First-principles data

According to HSE, a FeAl5(001) slab (Pmma, No. 51) (slab thickness = 13.9 Å) has a theoretical band gap Eg of 0.00 eV.

According to GGA-PBEsol, ordered BeSe0.5Te0.5 (I-42d, No. 122) has a formation energy of -0.56 eV atom⁻¹.

At the r²SCAN level, a Mo-on-Pd substitution (site 3 of 3) in vysotskite (palladium monosulfide) (P4_2/m, No. 84) (site fraction 1/16) shows a cell parameter a of 6.482 angstrom, a c-axis length of 6.694 angstrom, a ⟨dNN⟩ (dopant site, 4-fold coordination) of 2.458 angstrom and a per-atom volume change ΔV/V0 of 1.128 %.

At the HSE06+D3(BJ) level, Sr3Bi2Se6 (R-3m, No. 166) shows a theoretical widest gap in the density of states around EF of 1.283 eV and a theoretical energy of the lowest unoccupied state relative to the highest occupied state of 1.283 eV.

At the AM05 level, C15b MgLaNi4 shows a density of states N(E) averaged over approximately EF ± 0.4 eV of 0.893 states/eV per atom.

At the HSE level, an ordered AgCl0.5Br0.5(100) slab (Fmm2, No. 42) (slab thickness = 11.2 Å) shows an E_surf of 0.08 J/m^2.

At the MEAM (force field) level, a Fe3Ni(0001) slab (R-3m, No. 166) (slab thickness = 4.8 Å) shows an E_surf of 2.40 J/m^2.

According to HSE, CuAlSTe (Cc, No. 9) has a cell parameter a of 8.050 angstrom, a unit-cell parameter b of 8.050 angstrom, a c-axis length of 6.814 angstrom, a theoretical density of 4.579 g/cm³, a mean nearest-neighbour distance of 2.377 angstrom and a β (conventional cell) of 124.7 degrees.